{"formula": "In3GaAs4", "sg": "Amm2", "xc": "r2SCAN", "calculated gap between the highest occupied and lowest unoccupied levels [eV]": 0.162}